Calculated properties

## Cu2GaSe2S in Cc, (010) surface, ending in GaSeS over Cu and, on the other side, ending in CuSe over CuSe
r²SCAN results
mean surface energy: 0.48 J/m²
mean tensile surface stress averaged over directions: 0.3 N/m

## cubic GaRhFeHf in F-43m, #216, (111)-oriented surface, outermost layer Hf, subsurface Rh and, on the other side, outermost layer Fe, subsurface Ga
r²SCAN results
mean surface energy: 2.04 J/m²
mean tensile surface stress averaged over directions: 2.0 N/m

## rhombohedral Pd4La3 in R-3, #148, (11-20)-oriented surface, outermost layer La, subsurface Pd and, on the other side, outermost layer 2 Pd, subsurface La
r²SCAN results
mean surface energy: 1.02 J/m²
mean tensile surface stress averaged over directions: 0.8 N/m

## orthorhombic InYbBa2Se5 in Cmc21, #36, (001)-oriented surface, outermost layer Ba, subsurface Se and, on the other side, outermost layer Se, subsurface Ba
r2SCAN+rVV10 results
mean surface energy: 0.72 J/m²
mean tensile surface stress averaged over directions: -0.1 N/m

## ScNi2In in Fm-3m, (111) surface, ending in half a plane of Ni over In and, on the other side, ending in half a plane of Ni over Sc
r²SCAN results
mean surface energy: 1.74 J/m²
mean tensile surface stress averaged over directions: 1.9 N/m

## orthorhombic Ag4Ca3Ge4 in Immm, #71, (001)-oriented surface, outermost layer half a layer of Ca, subsurface 2 Ag and, on the other side, outermost layer half a layer of Ca, subsurface CaGe2
r²SCAN results
mean surface energy: 0.92 J/m²
mean tensile surface stress averaged over directions: 0.5 N/m

## MgO2 in Pa-3, (210) surface, ending in O over Mg
r²SCAN results
mean surface energy: 1.61 J/m²
filled surface states above valence top: 0.76 eV
empty surface states below conduction bottom: 0.47 eV
mean tensile surface stress averaged over directions: 0.8 N/m

## cubic Zn3Sc3O in Fd-3m, #227, (110)-oriented surface, outermost layer Zn, subsurface 2 Sc and, on the other side, outermost layer Sc2Zn3O, subsurface Zn
r²SCAN results
mean surface energy: 1.56 J/m²
mean tensile surface stress averaged over directions: 1.2 N/m

## cubic CdCu4Yb in F-43m, #216, (110)-oriented surface, outermost layer YbCu2Cd, subsurface 2 Cu and, on the other side, outermost layer 2 Cu, subsurface YbCu2Cd
r²SCAN results
mean surface energy: 1.45 J/m²
mean tensile surface stress averaged over directions: 0.7 N/m

## orthorhombic Ga2In2IrCa in Pmma, #51, (100)-oriented surface, outermost layer half a layer of In, subsurface Ga and, on the other side, outermost layer half a layer of In, subsurface CaIrGa
r²SCAN results
mean surface energy: 1.23 J/m²
mean tensile surface stress averaged over directions: 0.4 N/m

## orthorhombic Ga4CuNiSc2 in Amm2, #38, (102)-oriented surface, outermost layer half a layer of Sc, subsurface Sc and Ga and, on the other side, outermost layer half a layer of Sc, subsurface Ga
r²SCAN results
mean surface energy: 1.58 J/m²
mean tensile surface stress averaged over directions: 1.4 N/m

## Pt2HfSi in Cmcm, (001) surface, ending in Pt over Pt and, on the other side, ending in HfSi over Pt
r²SCAN results
mean surface energy: 2.28 J/m²
mean tensile surface stress averaged over directions: 1.4 N/m

## tetragonal Co4TbB4 in P42/nmc, #137, (001)-oriented surface, outermost layer 2 Co, subsurface 2 B and, on the other side, outermost layer Tb, subsurface 2 Co
r²SCAN results
mean surface energy: 2.25 J/m²
mean tensile surface stress averaged over directions: 2.5 N/m

## orthorhombic CrMnCuO4 in Imma, #74, (001)-oriented surface, outermost layer Cu, subsurface 2 O and, on the other side, outermost layer Mn2O4, subsurface Cu
r²SCAN results
mean surface energy: 1.30 J/m²
mean tensile surface stress averaged over directions: -0.7 N/m

## rhombohedral IrLa8Se4S3 in R-3m, #166, (10-11)-oriented surface, outermost layer 2 Se (out of Se2S2), subsurface 4 La and, on the other side, outermost layer 2 S (out of Se2S2), subsurface 4 La
r2SCAN+rVV10 results
mean surface energy: 1.31 J/m²
mean tensile surface stress averaged over directions: -0.3 N/m

## monoclinic ordered ZnSnSb1.5As0.5 in C2, #5, (001)-oriented surface, outermost layer half a layer of Zn, subsurface Sb
r2SCAN+rVV10 results
mean surface energy: 0.74 J/m²
mean tensile surface stress averaged over directions: 1.2 N/m